According to r2SCAN, an O atom (of a hydroxyl; neighbours Zn at 2.01 Å (which has 4 O), Zn at 2.03 Å (4 O), In at 2.19 Å (6 O); H at 1.004 Å; 1.0 Å from the defect) at interstitial H (charge +1; as a hydroxyl; nearest metals Zn at 2.4 Å, Zn at 2.4 Å, In at 2.6 Å, Zn at 2.7 Å and In at 2.9 Å) in a-InGaZnO4 (cooling rate 3 K/ps) (remark: not checked against measurements; a learned potential made the glass; without the cell's charged background, about 0.2 eV higher per unit of positive charge; with the core hole its sign may differ) has an initial-state O 1s binding energy relative to the average for oxygen in the defect-free film of 0.73 eV and an initial-state O 1s core-level binding energy shift relative to the same atom in the defect-free structure of 1.05 eV.